Calculated properties

formula & symmetry & functional & result \\
\hline
B$_3$GaN$_6$Sc$_2$ & Cm, No. 8 & optB88-vdW & average volume per atom 10.3 Å³ per atom \\
AlN$_2$Sc & P3m1, No. 156 & PBE & mass density 3.308 g/cm³; average nearest-neighbor distance 1.970 Å; lattice constant a 3.316 Å; length of lattice vector c 15.80 Å; Sc-site bond length averaged over the 4 nearest neighbours 2.066 Å \\